First-principles data

| Crystal | System | Method | Remark | E<sub>HOMO</sub> − E<sub>vac</sub> of the slab before reaction [eV] | pre-reaction lowest unoccupied energy level of the slab with respect to vacuum [eV] | Highest occupied energy level of the slab relative to vacuum after the reaction step and removal of any gaseous product [eV] | Lowest unoccupied energy level of the slab relative to vacuum after the reaction step and removal of any gaseous product [eV] |
|---|---|---|---|---|---|---|---|
| amorphous SiO2 with 4.1 OH per nm² | etch step (*O)3Si(OH) + H2O(g) + NH3(g) → (*O)2Si(OH)2 + *OH + NH3(g) (H2O breaking the Si-O back bond, with NH3 as the proton's relay), at the Si that starts bonded to O at 1.59, O at 1.62, O at 1.64 and O at 1.65 Å, whose 1.62 Å bond breaks, 1.45 nm² cell | r2SCAN+rVV10 | one patch of a glass that a learned potential made; one site of one small amorphous model; the surface is metastable, as it has a lower form | -8.14 | -1.94 | -8.24 | -1.89 |